Calculated properties

crystal; symmetry; method; result
monoclinic Al2BaBr8; P2/c, No. 13; r²SCAN+SOC; "spin splitting of the valence band 0.00 meV; k-linear spin-splitting coefficient of the valence band 0.00 eV Å; conduction-band spin splitting 0.00 meV; spin-splitting coefficient α for conduction electrons 0.00 eV Å"
GeSeF; C2/m; r²SCAN+SOC; "spin splitting of the valence band 0.00 meV; k-linear spin-splitting coefficient of the valence band 0.00 eV Å; conduction-band spin splitting 0.00 meV; spin-splitting coefficient α for conduction electrons 0.00 eV Å"
Li7Ba2CuN4; Imm2; r²SCAN+SOC; "spin splitting of the valence band 1 meV; conduction-band spin splitting 16 meV"
rhombohedral SnBi3K3S8; R-3m, No. 166; r²SCAN+SOC; "spin splitting of the valence band 0.00 meV; k-linear spin-splitting coefficient of the valence band 0.00 eV Å; conduction-band spin splitting 0.00 meV; spin-splitting coefficient α for conduction electrons 0.00 eV Å"